Calculated properties

formula, space group, theory, result
NaNbMoO6, R3, r2SCAN, ρ 4.43 g cm⁻³; formation energy with respect to competing phases 50 meV atom⁻¹; cohesive energy Ec 5.78 eV/atom
orthorhombic GeSO₄, Pnma, r2SCAN+rVV10, volume 13.1 Å³/atom
NaBiS2, R-3m, r2SCAN+rVV10, ρ 5.23 g cm⁻³; cohesive energy Ec 3.35 eV/atom
tetragonal CaCu₂Si₂, I4/mmm, r2SCAN, spectral bandwidth of optical hyperbolicity 0.00 eV; C* value in CIELAB colour space 6; lightness index L* 66; a* value 4; b* value -4; minimum plasma energy over polarizations 5.59 eV
orthorhombic Ti₃NiB₄, Pmmm, r2SCAN, volume 9.7 Å³/atom
cubic Cs₂ReI₆, Fm3̄m, HSE06, calculated electronic band gap 2.05 eV
monoclinic Mg₃Ga₂O₆, C2/m, HSE06, net magnetization 0.00 μ_B/atom
BaPdPtO4, Pnma, r2SCAN, volume 15.5 Å³/atom